DFT results

r2SCAN+rVV10 gives Ca2 Mn1 O8 V2 (space group C2/m) (remark: doubtful: it includes the strain energy of another functional's geometry) an energy of mixing from Ca2V3O8 and Ca2Mn3O8 in the C2/m structure of -8.104 meV/atom.